{"formula": "amorphous HfO2 with 6.7 OH per 100 Å², then with 3.3 OH per 100 Å² replaced by F", "case": "recoil ejection of HfF2 from the surface, HfF2 kicked as a unit along the outward surface normal, shared ligands included, bound by 4 Hf-O and 1 F-Hf bonds, Hf 1.91 Å below the topmost atom, 1.19 nm² supercell, T = 0 K", "xc": "HSE06 on r2SCAN geometries", "remark": "not checked against measurements; a learned potential made the glass", "unrelaxed binding energy of HfF2 (cost of removal as a neutral unit, all atoms fixed) [eV]": 16.56}